Computed values

At the LDA level, Hf2Se3S (Cm) (remark: doubtful: the gap is so narrow that the bands may be inverted) shows a conduction-band effective mass of 0.40 m_e.